r2SCAN gives the (12-32) surface of Sc2WAl3 (space group R-3m) a surface energy of 1.94 J/m².
r2SCAN predicts that the (211) surface of YRh2 (space group Fd-3m) has a surface energy of 1.96 J/m².
r2SCAN gives the (0001) surface of Hf₂BN (space group R3̄m) a surface energy of 2.64 J/m².
r2SCAN gives the (100) surface of GaZn₂Li₅N₄ (space group I4̄) (remark: perhaps lowered by a distortion) a surface energy of 1.67 J/m².
r2SCAN+rVV10 gives the (010) surface of GaBa₄KAs₂Te₃ (space group P2₁/c) a surface energy of 0.52 J/m².
r2SCAN predicts that the (01-18) surface of TaVO3 (space group R3c) has a surface energy of 1.46 J/m².
r2SCAN gives the (115) surface of Pt₁₁Mg₅Ge₂ (space group P4/mmm) a surface energy of 1.42 J/m².
r2SCAN gives the (110) surface of Ni₁₆Ta₆Ge₃Si₄ (space group I4/mmm) (no spin) a surface energy of 2.54 J/m².
r2SCAN gives the (202̄5) surface of CoFe₃Zr₂ (space group R3̄m) a surface energy of 2.43 J/m².
PBEsol gives the (010) surface of AlGa₂ScCa₄O₁₀ (space group P2₁/c) (remark: may be polar) a surface energy of 1.72 J/m².
r2SCAN predicts that the (001) surface of Os₂Mn (space group Cmcm) has a surface energy of 2.56 J/m².
r2SCAN predicts that the (110) surface of CdMgAgTlSe₄ (space group Pc) has a surface energy of 0.32 J/m².
r2SCAN+U predicts that the (111) surface of Ge2V2O7 (space group C2/c) has a surface energy of 0.82 J/m².
r2SCAN+rVV10 gives the (101) surface of uranyl sulfate (UO₂(SO₄)) (space group P2₁/c) a surface energy of 0.11 J/m².
r2SCAN+rVV10 gives the (100) surface of BiRaO₃ (space group Pm3̄m) a surface energy of 0.85 J/m².
r2SCAN predicts that the (10-10) surface of Hf3Ta2Si3 (space group P63/mcm) has a surface energy of 2.45 J/m².
r2SCAN predicts that the (11-23) surface of CuZn2Al3O8 (space group R-3m) has a surface energy of 1.77 J/m².
r2SCAN+rVV10 predicts that the (101̄1) surface of GaInCs₂F₆ (space group R3) (remark: perhaps lowered by a distortion) has a surface energy of 0.35 J/m².
r2SCAN gives the (001) surface of W₂Se₃S (space group Cmce) a surface energy of 0.04 J/m².
r2SCAN predicts that the (303̄2) surface of Ni₆GeSi₂ (space group P6̄2m) (no spin) has a surface energy of 1.84 J/m².
r2SCAN+rVV10 predicts that the (110) surface of KGaSe2 (space group I4/mcm) (remark: may be polar) has a surface energy of 1.10 J/m².
r2SCAN+rVV10 predicts that the (011) surface of (CO2)(TeF6) (space group Cmmm) has a surface energy of 0.12 J/m².
r2SCAN+rVV10 predicts that the (112̄0) surface of AlGa₅Sb₅As (space group P3m1) has a surface energy of 0.70 J/m².
r2SCAN predicts that the (211) surface of β1-trinickel silicide (no spin) has a surface energy of 2.45 J/m².
r2SCAN predicts that the (101) surface of barium chromate (BaCrO₄) (space group I4₁/a) (no spin) (remark: perhaps lowered by a distortion) has a surface energy of 0.46 J/m².
r2SCAN predicts that the (110) surface of Zn₄PSeSCl (space group Pc) has a surface energy of 0.31 J/m².
r2SCAN gives the (110) surface of SnNi₃N (space group Pm3̄m) (no spin) a surface energy of 0.86 J/m².
r2SCAN gives the (101̄1) surface of magnesium oxide (MgO) (space group P6₃/mmc) a surface energy of 1.88 J/m². As measured, MgO (Fm-3m) has a mean surface energy of 1 J/m² (298 K, in vacuum or inert gas).
r2SCAN predicts that the (0001) surface of Rh₃W (space group P6₃/mmc) has a surface energy of 2.60 J/m².
r2SCAN gives the (011̄) surface of Ir₁₅SmLa₁₆O₄₈ (space group P1̄) (remark: may be polar) a surface energy of 1.39 J/m².
r2SCAN predicts that the (130) surface of Al₂CaLi₂O₂N₂ (space group P4₂/m) has a surface energy of 1.29 J/m².
r2SCAN gives the (0001) surface of In₃Pt₅ (space group R3m) a surface energy of 1.02 J/m².